First-principles data

We ran HISS on the (001) surface plane of ThCrS3 (Pnma, orthorhombic) (11.7 Å film) (remark: not the ground state) and found that its magnetic moment per atom is 0.80 Bohr magnetons per atom.

We ran DFT (PBEsol) on the (100) surface plane of perovskite NaOsO3 (8.0 Å film) and found that its workfunction is 4.68 eV.

When the (100) surface plane of YPd7Si2 (I4/mmm, tetragonal) (6.0 Å film) is calculated with r2SCAN meta-GGA, the average nearest-neighbor distance is 2.498 Å, the film thickness (nucleus to nucleus) is 4.087 Å and the shortest nearest-neighbor distance is 2.401 Å.

When a neutral Ti-on-Pd antisite defect (Ti_Pd) in Ti2Pd2GaBi (I-42d, tetragonal) (24-atom cell, from the pure elements) is calculated with PET-OMat-S (machine-learned potential), the defect formation enthalpy ΔH_f is 3.03 eV.

When the (11-20) surface of Pt2NiCuAl6 (P3m1) (8.3 Å film) is calculated with DFT-LDA, the workfunction is 4.78 eV.

We ran MS-PBEl on a neutral In-on-Pd antisite defect (In_Pd) in HfPdIn2 (P4/mmm, tetragonal) (32-atom cell) and found that its DOS within ~0.4 eV of E_F is 0.382 states/eV per atom.

When VCrCl4I2 (C2/m) is calculated with DFT-LDA (remark: not the ground state), the max. atomic spin moment m_s is 2.396 Bohr magnetons.

We ran HISS on the (100) surface plane of AgCuF3 (Pnma, orthorhombic) (5.5 Å film) (remark: doubtful) and found that its IP is 7.98 eV.

We ran HSE12 on the (110) surface plane of RhPd4Ni4 (I4/mmm, tetragonal) (11.2 Å film) (remark: doubtful: the cells may be in different spin or electronic states, so their differences needn't come from the stated change) and found that its magnetic moment per atom is 0.78 Bohr magnetons per atom.

We ran SevenNet-0 (machine-learned potential) on VIr3In2 (P4/mmm, tetragonal) and found that its softest optical mode frequency at q = 0 (negative if unstable) is 50.19 1/cm.

When AgCuNiSn (P21/m, monoclinic) is calculated with r2SCAN meta-GGA, the average volume per atom is 15.1 Å³/atom.

When a neutral Ga-on-Al antisite defect (Ga_Al) (site 3 of 4) in Ga3Al4P6As (R3m, rhombohedral) (56-atom cell) is calculated with HSE06 hybrid DFT, the calculated width of the largest electronic gap close to E_F is 1.846 eV and the calculated energy gap between occupied and unoccupied states is 1.846 eV.

When a (100) film of SrRhZn (about 9 Å thick (on the ordered crystal's own axes), with Ru for the outermost Rh) is calculated with HSE12s, the calculated bandgap is 0.00 eV.

We ran OFR2 on VAgAl2 (P4/mmm, tetragonal) and found that its DOS within ~0.4 eV of E_F is 0.448 states/eV per atom.

When KFeAs (P4/nmm, tetragonal) is calculated with DFT (PBEsol), the DOS within ~0.4 eV of E_F is 0.923 states/eV per atom, the spin polarisation in the vicinity of the Fermi level is -21.28 % and the max. atomic spin moment m_s is 0.289 Bohr magnetons.

We ran DFT (PBEsol) on a neutral Ar interstitial defect (Ar_i) in SrGe2 (Pnma, orthorhombic) (24-atom cell, Ge-rich) and found that its defect formation enthalpy ΔH_f is 3.26 eV.